Computed values

compound, symmetry, method, remark, highest Γ-point phonon frequency [cm⁻¹]
InGaAlP₃, "Cc, monoclinic", GGA-PBEsol, without LO-TO splitting, 433
Cs₄RhO₄, "I4/m, tetragonal", MACE-MPA-0 (machine-learned potential), not the ground state; without LO-TO splitting, 585
MgSc₂Zn, "Fm-3m, cubic", PET-OMAD-S (machine-learned potential), without LO-TO splitting, 277
Sr₂AgBi, "Fm-3m, cubic", MACE-MPA-0 (machine-learned potential), without LO-TO splitting, 100